Simulation summary

* a-Si<sub>29.1</sub>B<sub>7</sub>Ba<sub>4.9</sub>O<sub>29.5</sub>N<sub>29.5</sub>: r2SCAN (remark: a learned potential made the glass) static dielectric constant 7.15
* amorphous Si79B21 oxynitride with 71% N: r2SCAN (remark: a learned potential made the glass) static dielectric constant 6.62
* amorphous silicon-arsenic-selenium (11 at.% Si, 6 at.% As and 83 at.% Se): r2SCAN (remark: a learned potential made the glass) static dielectric constant 7.22
* a-Zn-Ge-O (cation ratio Zn:Ge = 72:28): r2SCAN (remark: a learned potential made the glass) static dielectric constant 10.9
* a-Si<sub>18.9</sub>Y<sub>14.7</sub>B<sub>8.4</sub>O<sub>29</sub>N<sub>29</sub>: r2SCAN (remark: a learned potential made the glass) static dielectric constant 11.9
* a-Hf<sub>30.4</sub>Al<sub>9.6</sub>O<sub>30</sub>N<sub>30</sub>: r2SCAN (remark: a learned potential made the glass) static dielectric constant 21.7
* a-La-Hf-Pb-Te-O (cation ratio La:Hf:Pb:Te = 59:31:5:5): r2SCAN (remark: a learned potential made the glass) static dielectric constant 22.5
* a-SiB<sub>2</sub>C<sub>2.333</sub>N<sub>1.333</sub> (ρ = 2.586 g/cm³): r2SCAN (remark: a learned potential made the glass) static dielectric constant 10.9
* a-Zn-W-In-O (cation ratio Zn:W:In = 64:20:16): r2SCAN (remark: a learned potential made the glass) static dielectric constant 14.2
* a-Ga-Zn-Ge-W-O (cation ratio Ga:Zn:Ge:W = 27:27:26:20): r2SCAN (remark: a learned potential made the glass) static dielectric constant 11.1
* a-Si<sub>0.577</sub>N<sub>0.423</sub>:H (48 at.% H, ρ = 2.353 g/cm³): r2SCAN (remark: a learned potential made the glass) static dielectric constant 7.77
* amorphous Si50N31C10H9 at 2.604 g/cm³: r2SCAN (remark: a learned potential made the glass) static dielectric constant 10.7
* amorphous germanium-antimony-selenium (7 at.% Ge, 32 at.% Sb and 61 at.% Se): r2SCAN (remark: a learned potential made the glass) static dielectric constant 24.8
* amorphous germanium-silicon-antimony-sulfur (50 at.% Ge, 11 at.% Si, 9 at.% Sb and 30 at.% S): r2SCAN (remark: a learned potential made the glass) static dielectric constant 17.3
* a-Si<sub>24.4</sub>La<sub>14.4</sub>O<sub>42.8</sub>N<sub>18.4</sub>: r2SCAN (remark: a learned potential made the glass) static dielectric constant 13.0
* amorphous Si72B28 oxynitride with 51% N: r2SCAN (remark: a learned potential made the glass) static dielectric constant 5.98
* amorphous germanium-arsenic-selenium (24 at.% Ge, 46 at.% As and 30 at.% Se): r2SCAN (remark: a learned potential made the glass) static dielectric constant 14.2
* a-Si<sub>26.3</sub>Al<sub>7.3</sub>Zr<sub>5</sub>O<sub>36.8</sub>N<sub>24.5</sub>: r2SCAN (remark: a learned potential made the glass) static dielectric constant 8.95
* a-Zn-In-Ge-O (cation ratio Zn:In:Ge = 38:32:30): r2SCAN (remark: a learned potential made the glass) static dielectric constant 12.4
* a-Zn-Ge-W-Mg-O (cation ratio Zn:Ge:W:Mg = 50:20:20:10): r2SCAN (remark: a learned potential made the glass) static dielectric constant 11.6
* amorphous germanium-antimony-tellurium-selenium (15 at.% Ge, 21 at.% Sb, 29 at.% Te and 35 at.% Se): r2SCAN (remark: a learned potential made the glass) static dielectric constant 20.9
* amorphous Zr60Nb40 oxide: r2SCAN (remark: a learned potential made the glass) static dielectric constant 24.4
* a-Ta-Al-O (cation ratio Ta:Al = 65:35): r2SCAN (remark: a learned potential made the glass) static dielectric constant 15.0
* amorphous arsenic-antimony-selenium (18 at.% As, 33 at.% Sb and 49 at.% Se): r2SCAN (remark: a learned potential made the glass) static dielectric constant 26.1
* a-Si<sub>26.4</sub>Al<sub>10.3</sub>O<sub>53.9</sub>N<sub>9.5</sub>: r2SCAN (remark: a learned potential made the glass) static dielectric constant 5.42
* a-Si<sub>20.3</sub>B<sub>11.4</sub>La<sub>6.9</sub>Y<sub>2</sub>O<sub>35.6</sub>N<sub>23.7</sub>: r2SCAN (remark: a learned potential made the glass) static dielectric constant 9.44
* amorphous H50N18Si17C15 at 1.943 g/cm³: r2SCAN (remark: a learned potential made the glass) static dielectric constant 5.13
* amorphous Sb40Se48Te12: r2SCAN (remark: a learned potential made the glass) static dielectric constant 36.0
* a-Hf<sub>32.4</sub>Lu<sub>7.1</sub>O<sub>30.2</sub>N<sub>30.2</sub>: r2SCAN (remark: a learned potential made the glass) static dielectric constant 25.0
* a-Ga-Sn-Zn-O (cation ratio Ga:Sn:Zn = 37:37:26): r2SCAN (remark: a learned potential made the glass) static dielectric constant 13.8
* a-Ti-Si-Nb-O (cation ratio Ti:Si:Nb = 58:33:9): r2SCAN (remark: a learned potential made the glass) static dielectric constant 14.6
* a-Hf-Lu-Ta-O (cation ratio Hf:Lu:Ta = 56:30:14): r2SCAN (remark: a learned potential made the glass) static dielectric constant 18.0